DFT results

GdCuO2 in P63/mmc was studied in BLYP+U, where its maximum site-projected spin moment equals 6.835 Bohr magnetons.

Within HSE, CaCrBr5Cl in P1 is found to have a maximum site-projected spin moment of 2.899 Bohr magnetons.